Simulation summary

Task: estimate the HSE06 + one-dimensional multiphonon theory result for an Au–O defect pair (Au(Si)–O(i)) in diamond cubic elemental silicon (net spin moment: 1 μB for charge 0, 0 μB for charge -1) (remark: other routes probably dominate; such values missed their lab check badly, and real capture can be far faster).
Answer: σn(T = 300 K) for direct multiphonon capture of an electron at a defect of charge 0 6.4e-19 cm², σn(T = 150 K) for direct multiphonon capture of an electron at a defect of charge 0 3.4e-20 cm², σn(T = 450 K) for direct multiphonon capture of an electron at a defect of charge 0 3e-18 cm², electron capture coefficient Cn at 300 K by direct multiphonon capture, initial charge state 0 1.3e-11 cm³/s and Ea of the electron capture cross section around 300 K, defect initially in charge state 0 0.11 eV

Task: estimate the HSE06 + one-dimensional multiphonon theory result for B on C's site next to a vacancy of Si in 4H-SiC [P63mc] (on the hexagonal site of C and the hexagonal site of Si, net spin 0 μB at charge +1 and 1 μB at charge 0) (remark: one charge is never the lowest (negative U); the same atoms are lower as another defect; the spin is unsure; it has rearranged away from the named sites; the carrier changes its orbital on the way; from an extrapolated curve; such values missed their lab check badly, and real capture can be far faster).
Answer: σn(T = 300 K) for direct multiphonon capture of an electron at a defect of charge +1 1.4e-14 cm², σn(T = 150 K) for direct multiphonon capture of an electron at a defect of charge +1 2.1e-14 cm², σn(T = 450 K) for direct multiphonon capture of an electron at a defect of charge +1 1.2e-14 cm², electron capture coefficient Cn at 300 K by direct multiphonon capture, initial charge state +1 2.8e-07 cm³/s and Ea of the electron capture cross section around 300 K, defect initially in charge state +1 -0.01 eV

Task: estimate the r2SCAN + one-dimensional multiphonon theory with HSE06 coupling result for a Mg–vacancy defect pair (Mg(Ga)–V(N)) in wurtzite gallium mononitride [P63mc] (net spin moment: 1 μB for charge +1, 0 μB for charge 0) (remark: one charge is never the lowest (negative U); such values missed their lab check badly, and real capture can be far faster).
Answer: hole trapping cross-section at 300 K, direct multiphonon mechanism, trap charge 0 before capture 1.2e-16 cm²